Calculated properties

Formula & Symmetry & Case & Theory & Remark & Result \\
\hline
Al3Sc & Pm-3m & Ru migration by the vacancy mechanism, on Al's site, paired with a vacancy of Al & r²SCAN & not checked against measurements; activation energies built on it missed their lab check & migration barrier in all three dimensions 2.03 eV; peak energy of the highest impurity–vacancy exchange step, measured from the most strongly bound impurity–vacancy pair 2.03 eV \\
Si (silicon) & No. 227 & nitrogen interstitial at the Lomer edge dislocation, Burgers vector 1/2⟨110⟩, line along ⟨110⟩, glide plane (001), core structure: 5/7 ring, one defect per 15.4 Å of line & HSE06 on r²SCAN geometries & not checked against measurements; the crystal between the cell's cores is strongly sheared & most stable charge state at the dislocation core with the Fermi level at mid-gap -1 e; ground-state charge of the defect in bulk material away from the dislocation, E$_F$ at the middle of the band gap 0.00 e; (+1/-1) transition level above the bulk valence band maximum for the defect at the dislocation core 0.55 eV; ε(+1/0) − E$_{VBM}$ in the bulk 0.52 eV; ε(0/-1) − E$_{VBM}$ in the bulk 0.87 eV \\
the gas-phase reaction Ru(iPr-fmd)3 → Ru(iPr-fmd)2 + iPr-fmd & - & iPr-fmd: N,N'-diisopropylformamidinato & a collision-limit estimate on ωB97M(2)//PBE0-D3(BJ) & not checked against measurements & log10(k∞,max/s⁻¹) at 200 °C -11.3; log10(k∞,max/s⁻¹) at 300 °C -5.5; log10(k∞,max/s⁻¹) at 400 °C -1.4 \\
gas-phase CuCl···SiH$_2$I$_2$ adduct formed prior to ligand exchange to CuI and SiH$_2$ClI & - & singlet & ωB97X-D3(BJ) & - & copper–chlorine distance for the bond that the reaction cleaves 2.10 Å; copper-chlorine bond order from Mayer analysis for the bond that the reaction breaks 0.94; silicon–iodine distance for the bond that the reaction cleaves 2.48 Å; silicon-iodine bond order from Mayer analysis for the bond that the reaction breaks 0.94; r(Cu–I) for the bond made in the reaction 2.46 Å; MBO(Cu–I) for the bond formed during the reaction 0.63 \\